HSE06 on r²SCAN+rVV10 geometries run on P21/c monoclinic phase of HfO2 with La dopants at 6.25% of cation sites and charge-neutralizing O vacancies at 1.56% of sites, on a (001) polar-phase template at +2% epitaxial strain, in its own energetically favored orientation, one Hf30La2O63 quasirandom configuration (remark: not checked against measurements) finished: relative energy with respect to the ferroelectric Pca2_1 film = -59.9 meV per formula unit
r2SCAN run on antiferrodistortive STO, platinum atom occupying a titanium lattice site, defect charge of 0 finished: O Bader charge averaged over 6 atoms located 2.0 Å from the center of the defect = -1.18 e, Sr Bader charge averaged over 8 atoms located 3.4 Å from the center of the defect = 1.63 e, Bader charge of one Ti atom 3.9 Å from the defect center = 2.29 e
HSE06 run on interstitial H near the interface of Al2O3 on In-terminated InAs(001), 4.5 Å into the amorphous Al2O3 from interface 2, the lower cation-terminated (001) face of InAs against Al2O3, bonded to 1 O at charge +1, bonded to 2 Al at charge -1, Fermi level at the VBM of InAs, against H2 molecules (remark: one site in one model; includes a wider rearrangement of the stack; not converged with the cell's size; not checked against measurements) finished: E_f (q = +1) = -1.46 eV
HSE06 run on gallium phosphide, cadmium–cadmium defect pair (Cd_Ga–Cd_Ga), charge -1, spin 1/2, about C2v symmetry, nucleus: P with 4 Ga at 2.35 to 2.36 Å, 3.74 Å from the atom with the most spin, mean of 4 alike finished: site spin magnetisation (Voronoi-cell integration) = 0.018 electrons, s contribution to the site's PAW-sphere spin magnetisation = 0.001 electrons, PAW-sphere p spin population of the atom = 0.012 electrons
r2SCAN run on an extra Fe atom in fluorosilicate glass (SiOF) with 7% F, charge +3, mean over cells' lowest sites (remark: this method missed its lab check; the glass is a bond-switching model) finished: distance from Fe to its nearest neighbor = 1.99 Å
LAK on r²SCAN geometries run on amorphous In-Zn oxide (In:Zn = 1:3), Zn atom (bonded to 5 O; 3.99 Å from the defect) at interstitial H (charge -1; as H on metal; nearest metals Zn at 1.5 Å, Zn at 1.8 Å, Zn at 2.1 Å, Zn at 2.7 Å and Zn at 3.1 Å) (remark: such values missed their lab check; a learned potential made the glass; usually not the lowest form at this charge; the sign means little, as η is near 1) finished: ⁶⁷Zn C_Q = 15.0 MHz
r²SCAN+rVV10 run on LaF3(0001), reaction La* + 3 F* + 2 CF3COOH(g) → La vacancy + LaF(CF3COO)2(g) + 2 HF(g) at a top La atom (originally bonded to 9 F), surface unit cell of 1.33 nm² (remark: this method missed its lab check on which materials etch) finished: overall reaction energy, normalized per atom removed = 5.91 eV
r2SCAN run on non-crystalline In-Zn oxide of metal composition In:Zn = 2:1, O atom (bonded to 4 In; 3.06 Å from the defect) at an O vacancy holding two H (charge 0; as two H on metals; the missing O was bonded to 3 In and 1 Zn; nearest metals In at 2.0 Å, In at 2.1 Å, In at 2.4 Å, Zn at 2.7 Å and In at 3.3 Å) (remark: not checked against measurements; a learned potential made the glass; with the core hole its sign may differ) finished: O 1s XPS binding energy shift (initial-state approximation) referenced to the mean of all O sites in the defect-free film = -0.04 eV, change in the atom's initial-state O 1s binding energy on introducing the defect = 0.04 eV
harmonic transition-state theory on rev-vdW-DF2 run on CH3CH2I* → CH2CH2I* + H* on Ru(0001) precovered with 5.9 Cl/nm², 1.02 nm² surface supercell (remark: this method missed its lab check on clean surfaces' barriers; the barrier may be too high, as the path starts above the reactants' lowest state; any barrier to entering the layer is left out) finished: log10 of the reactive sticking coefficient at 300 °C, neglecting site blocking by the layer = -3.5
r2SCAN run on cobalt aluminide (space group Pm-3m), under uniaxial strain perpendicular to (111), in-plane lattice parameters fixed (remark: not checked against measurements; run without spin, though a magnetic state lies lower at the highest stress) finished: theoretical strength σth without Poisson contraction (uniaxial strain, first Cauchy stress peak) = 37.0 GPa, critical engineering strain εc at peak tensile stress = 27 %, theoretical strength as a fraction of the constrained modulus = 0.088
PBEsol run on anatase titanium dioxide (space group I4_1/amd), gold in an interstitial position, most stable configuration on the diffusion path (remark: not checked against measurements) finished: relaxation volume of the defect with charge +3, electron chemical potential at the VBM = 14.9 Å3, relaxation volume ΔV_rel of the +3 charge state, Fermi energy at the conduction band edge = 11.3 Å3
transition-state theory with Eckart tunneling on ωB97M-V//ωB97X-D3(BJ) run on gas-phase ligand exchange between Pt(acac)2 and BCl3 yielding Pt(acac)Cl and BCl2OC(CH3)(CHC(CH3)(O)), acac: acetylacetonate (remark: not checked against measurements; the pair may be trapped as a complex) finished: decadic logarithm of the reaction rate constant in cm³ per molecule per second at 100 °C in the high-pressure limit = -18.2, decadic logarithm of the reaction rate constant in cm³ per molecule per second at 200 °C in the high-pressure limit = -17.5, decadic logarithm of the reaction rate constant in cm³ per molecule per second at 300 °C in the high-pressure limit = -17.0, decadic logarithm of the reaction rate constant in cm³ per molecule per second at 400 °C in the high-pressure limit = -16.7